transition-state theory on optB88-vdW//r2SCAN+rVV10 gives the reaction Mo(cht)(CO)3 → Mo(cht)(CO)2* + CO (Mo(cht)(CO)3 = tricarbonyl(cycloheptatriene)molybdenum) at a full inhibitor layer of (dimethylamino)trimethylsilane (bound by SiMe3(NMe2) + H* → SiC3H9* + C2H7N; 2.7 per nm²) on amorphous Al2O3 with 7.2 OH per nm² (1.11 nm² cell, gas at 10 Pa) (remark: not checked against measurements; a spectator ligand has slipped on or left its metal; one patch of a glass that a learned potential made; the slab has a lower form; with estimated vibrations) a log10 of the net rate per site in s⁻¹, ignoring competing reactions (150 °C) of -18.8, a log10 of the net rate per site in s⁻¹, ignoring competing reactions (250 °C) of -15.6 and a log10 of the net rate per site in s⁻¹, ignoring competing reactions (350 °C) of -13.4.
transition-state theory on r2SCAN+rVV10 gives the reaction [C6H5N]H* + SiH3(NiPr2) → [C6H5N]SiH3* + HNiPr2 (SiH3(NiPr2) = (diisopropylamino)silane) at a full inhibitor layer of aniline (bound by aniline → C6H6N* + ½ H2; 5.4 per nm²), less one molecule per cell, on Cu(111) (clean surface) (1.48 nm² supercell, gas pressure 10 Pa) (remark: not checked against measurements; a higher saddle may lie on the way; an unconfirmed saddle; other bonds change too; with estimated vibrations) a log10 of the net rate per site in s⁻¹, ignoring competing reactions (150 °C) of -17.1, a log10 of the net rate per site in s⁻¹, ignoring competing reactions (250 °C) of -14.1 and a log10 of the net rate per site in s⁻¹, ignoring competing reactions (350 °C) of -12.0.
transition-state theory on optB88-vdW//r2SCAN+rVV10 gives the reaction O-H* + MoO2Br2 → O-MoO2Br* + HBr on TiN(111) covered by a complete O layer continuing the N sublattice, with H on one third of the O atoms (0.93 nm² supercell, gas pressure 10 Pa) (remark: r2SCAN+rVV10 missed its lab check on sticking probabilities; a structure isn't fully relaxed; crowded by its periodic images; the adsorbed molecule is an ion; the path was followed in a higher electronic state) a log10 of the net rate per site in s⁻¹, ignoring competing reactions (150 °C) of 2.3, a log10 of the net rate per site in s⁻¹, ignoring competing reactions (250 °C) of 2.0, a log10 of the net rate per site in s⁻¹, ignoring competing reactions (350 °C) of 1.5 and a log10 of the net rate per site in s⁻¹, ignoring competing reactions (450 °C) of 1.2.
transition-state theory on r2SCAN+rVV10 predicts that the reaction HfCp(NMe2)3 → Hf(C5H5)(NMe2)2* + NMe2* (HfCp(NMe2)3 = (cyclopentadienyl)tris(dimethylamido)hafnium) at a full inhibitor layer of 1,2,4-triazole (bound by triazole → C2H3N3*; 3.8 per nm²) on bare Ru(0001) (1.57 nm² cell, gas at 10 Pa) (remark: not checked against measurements; a structure isn't fully relaxed; from a constrained structure, not a true saddle; the final products' energy is unknown; the inhibitors move aside, over an unknown barrier; with estimated vibrations) has a log10 of the net rate per site in s⁻¹, ignoring competing reactions (150 °C) of -27.3, a log10 of the net rate per site in s⁻¹, ignoring competing reactions (250 °C) of -23.4 and a log10 of the net rate per site in s⁻¹, ignoring competing reactions (350 °C) of -20.7.
transition-state theory on rev-vdW-DF2//r2SCAN+rVV10 gives the reaction O-[C4H12NSi]* + RuCp2 → O-Ru(C5H5)* + [C4H12NSi]C5H5 (RuCp2 = bis(cyclopentadienyl)ruthenium) at a full inhibitor layer of bis(dimethylamino)dimethylsilane (bound by SiMe2(NMe2)2 + H* → SiC4H12N* + C2H7N; 2.1 per nm²), less one molecule per cell, on OH-terminated amorphous SiO<sub>2</sub> (4.1 OH nm⁻²) (1.45 nm² supercell, gas pressure 10 Pa) (remark: not checked against measurements; a higher saddle may lie on the way; from a constrained structure, not a true saddle; one patch of a glass that a learned potential made; the reference layer relaxed to a lower form; the slab has a lower form; with estimated vibrations) a log10 of the net rate per site in s⁻¹, ignoring competing reactions (150 °C) of -36.9, a log10 of the net rate per site in s⁻¹, ignoring competing reactions (250 °C) of -30.0 and a log10 of the net rate per site in s⁻¹, ignoring competing reactions (350 °C) of -25.3.
transition-state theory on r2SCAN+rVV10 gives the reaction O-H* + Hf(NMe2)4 → O-Hf(NMe2)3* + HNMe2 (Hf(NMe2)4 = tetrakis(dimethylamido)hafnium) at a full inhibitor layer of acetic acid (bound by AcOH + OH* → C2H3O2* + H2O; 4.1 per nm²), less one molecule per cell, on OH-terminated amorphous TiO<sub>2</sub> (4.1 OH nm⁻²) (1.46 nm² supercell, gas pressure 10 Pa) (remark: not checked against measurements; from a constrained structure, not a true saddle; one patch of a glass that a learned potential made; with estimated vibrations) a log10 of the net rate per site in s⁻¹, ignoring competing reactions (150 °C) of 4.1, a log10 of the net rate per site in s⁻¹, ignoring competing reactions (250 °C) of 4.1 and a log10 of the net rate per site in s⁻¹, ignoring competing reactions (350 °C) of 3.3.
transition-state theory on r2SCAN+rVV10 gives the reaction N-H* + MoO2Cl2 → N-MoO2Cl* + HCl at a full inhibitor layer of methanesulfonic acid (bound by MeSO3H + NH2* → CH3SO3* + NH3; 3.4 per nm²) on a-Si<sub>3</sub>N<sub>4</sub> surface bearing 4.3 NH<sub>2</sub> groups and 4.3 NH groups per nm² (1.16 nm² supercell, gas pressure 10 Pa) (remark: not checked against measurements; its edge-sharing tetrahedra may be unusually reactive; one patch of a glass that a learned potential made; the slab has a lower form; with estimated vibrations) a log10 of the net rate per site in s⁻¹, ignoring competing reactions (250 °C) of -9.0, a log10 of the net rate per site in s⁻¹, ignoring competing reactions (400 °C) of -7.2 and a log10 of the net rate per site in s⁻¹, ignoring competing reactions (550 °C) of -6.0.
transition-state theory on r2SCAN+rVV10 gives the reaction HfCp(NMe2)3 → C11H22HfN3* + H* (by C-H scission; HfCp(NMe2)3 = (cyclopentadienyl)tris(dimethylamido)hafnium) at a full inhibitor layer of HCOOH (bound by HCOOH → CHO2* + ½ H2; 7.4 per nm²) on W(110) (clean surface) (1.48 nm² supercell, gas pressure 10 Pa) (remark: not checked against measurements; assumes that the H is carried off; the inhibitors move aside, over an unknown barrier; with estimated vibrations) a log10 of the net rate per site in s⁻¹, ignoring competing reactions (150 °C) of -10.0, a log10 of the net rate per site in s⁻¹, ignoring competing reactions (250 °C) of -9.4 and a log10 of the net rate per site in s⁻¹, ignoring competing reactions (350 °C) of -9.0.
transition-state theory on r2SCAN+rVV10 gives the reaction Mo(NtBu)2(NMe2)2 → Mo(NtBu)2(NMe2)* + NMe2* (Mo(NtBu)2(NMe2)2 = bis(tert-butylimido)bis(dimethylamido)molybdenum) at a full inhibitor layer of trimethoxy(propyl)silane (bound by Si(nPr)(OMe)3 → SiC5H13O2* + CH2O* + ½ H2; 2.0 per nm²) on Mo(110) (clean surface) (1.54 nm² supercell, gas pressure 10 Pa) (remark: not checked against measurements; a product has no bond to the surface, and might desorb; the inhibitors move aside, over an unknown barrier; the product can fall back, so it assumes a further step that takes 1 s; with estimated vibrations) a log10 of the net rate per site in s⁻¹, ignoring competing reactions (150 °C) of -27.9, a log10 of the net rate per site in s⁻¹, ignoring competing reactions (250 °C) of -24.9 and a log10 of the net rate per site in s⁻¹, ignoring competing reactions (350 °C) of -24.0.
transition-state theory on optB88-vdW//r2SCAN+rVV10 gives the reaction O-[C3H9Si]* + Hf(NMe2)4 → O-Hf(NMe2)3* + [C3H9Si]NMe2 (Hf(NMe2)4 = tetrakis(dimethylamido)hafnium) at a full inhibitor layer of (dimethylamino)trimethylsilane (bound by SiMe3(NMe2) + H* → SiC3H9* + C2H7N; 3.4 per nm²), less one molecule per cell, on amorphous InGaZnO4 with 6.9 OH per nm² (1.16 nm² cell, gas at 10 Pa) (remark: not checked against measurements; one patch of a glass that a learned potential made; the slab has a lower form; with estimated vibrations) a log10 of the net rate per site in s⁻¹, ignoring competing reactions (150 °C) of -25.7, a log10 of the net rate per site in s⁻¹, ignoring competing reactions (250 °C) of -22.0 and a log10 of the net rate per site in s⁻¹, ignoring competing reactions (350 °C) of -19.6.
transition-state theory on rev-vdW-DF2//r2SCAN+rVV10 predicts that the reaction O-[C4H12NSi]* + HfCp2Cl2 → O-Hf(C5H5)2Cl* + [C4H12NSi]Cl (HfCp2Cl2 = dichlorobis(cyclopentadienyl)hafnium) at a full inhibitor layer of bis(dimethylamino)dimethylsilane (bound by SiMe2(NMe2)2 + H* → SiC4H12N* + C2H7N; 1.7 per nm²), less one molecule per cell, on amorphous HfO2 with 6.7 OH per nm² (1.19 nm² cell, gas at 10 Pa) (remark: not checked against measurements; an unconfirmed saddle; one patch of a glass that a learned potential made; with estimated vibrations) has a log10 of the net rate per site in s⁻¹, ignoring competing reactions (150 °C) of -17.5, a log10 of the net rate per site in s⁻¹, ignoring competing reactions (250 °C) of -14.2 and a log10 of the net rate per site in s⁻¹, ignoring competing reactions (350 °C) of -11.9.
transition-state theory on r2SCAN+rVV10 gives the reaction RuCpEt(CO)2 → Ru(C5H5)(CO)2* + Et* (RuCpEt(CO)2 = dicarbonyl(cyclopentadienyl)(ethyl)ruthenium) on amorphous WO<sub>3</sub>, OH coverage 4.1 nm⁻² (native WOx model) (1.46 nm² supercell, gas pressure 10 Pa) (remark: this method missed its lab check on sticking probabilities; from a constrained structure, not a true saddle; one patch of a glass that a learned potential made; the product can fall back, so it assumes a further step that takes 1 s; with estimated vibrations) a log10 of the net rate per site in s⁻¹, ignoring competing reactions (150 °C) of -12.8, a log10 of the net rate per site in s⁻¹, ignoring competing reactions (250 °C) of -13.1, a log10 of the net rate per site in s⁻¹, ignoring competing reactions (350 °C) of -13.2 and a log10 of the net rate per site in s⁻¹, ignoring competing reactions (450 °C) of -13.3.
transition-state theory on rev-vdW-DF2//r2SCAN+rVV10 gives the reaction Si-H* + SiH3Me → Si-SiH2Me* + H2 (SiH3Me = methylsilane) on Si(110), with one H on each top Si atom (1.25 nm² cell, gas at 10 Pa) (remark: this method missed its lab check on sticking probabilities; a lower path may exist) a log10 of the net rate per site in s⁻¹, ignoring competing reactions (150 °C) of -24.7, a log10 of the net rate per site in s⁻¹, ignoring competing reactions (250 °C) of -19.7, a log10 of the net rate per site in s⁻¹, ignoring competing reactions (350 °C) of -16.2 and a log10 of the net rate per site in s⁻¹, ignoring competing reactions (450 °C) of -13.7.